Simulation summary

formula, space group, case, theory, wire-grid polarizer extinction ratio at 450 nm [dB], wire-grid polarizer transmittance at 450 nm [%]
Zr2Ru3Sb2, "R3m, rhombohedral", "gap: HSE06, wavelength: 450, period: 100, width: 30, height: 150", "Meep, on r2SCAN with the gap of HSE06", 41.5, 68